Within PBEsol on HSE06 geometries, a Si dopant on an Al site in alpha-Al2O3 (R-3c, no. 167) (charge 0, spin 1/2, about C3 symmetry, nucleus: Al with 6 O at 1.85 to 1.97 Å, 3.14 Å from the atom with the most spin, mean of 3 alike) (remark: this charge is never the stable one; the isotropic part lacks core polarization) is found to have an isotropic ²⁷Al HFCC of 13.1 MHz and a ²⁷Al anisotropic hyperfine constant b (A∥ = a + 2b) of 0.59 MHz.

An Al-on-N antisite defect in w-AlN (charge +3, spin 1/2, about C1 symmetry, nucleus: Al with 3 N at 1.83 to 1.87 Å and 1 Al at 2.54 Å, 2.54 Å from the atom with the most spin) was studied in HSE (remark: this charge is never the stable one; the isotropic part lacks core polarization), where its isotropic ²⁷Al HFCC equals 100 MHz and its ²⁷Al anisotropic hyperfine constant b (A∥ = a + 2b) equals 12.0 MHz.